When the gas-phase reaction RhHI2 → RhI + HI is calculated with r2SCAN-D4//PBE0-D3(BJ) (remark: not checked against measurements; a ground state's spin is unsure; spin-orbit coupling is treated only roughly; the program warned about an electronic state), the reaction enthalpy ΔH$_{r}$ at T = 298 K is 188.5 kJ mol⁻¹.
We ran optB88-vdW//PBE0-D3(BJ) on the gas-phase reaction RuCp2 → Ru(cyclo[CCHCHCHCH])Cp + H (remark: not checked against measurements) and found that its reaction enthalpy Δ$_{r}$H at T = 298 K is 461.6 kJ mol⁻¹.